crystal, space group, case, functional, remark, formation enthalpy [eV per atom]
Pt4CuAuIn2, "P4/nmm, tetragonal", superlattice with a 2 + 2 repeat, DFT (PBEsol), -, -0.3
BaCoRhP2, I-4m2, -, AM05, doubtful: it includes the strain energy of another functional's geometry, -0.9
Sc2AlGaN4, "Pm, monoclinic", superlattice with a 1 + 1 repeat, RPA@r²SCAN, doubtful: it includes the strain energy of another functional's geometry, -1.4
Zn2C, "Fm-3m, cubic", -, RPA@r²SCAN, doubtful: it includes the strain energy of another functional's geometry, 0.6